Calculated properties

Ni2AuGa (P4/mmm) | RPA@r²SCAN | E_form: -0.23 eV/atom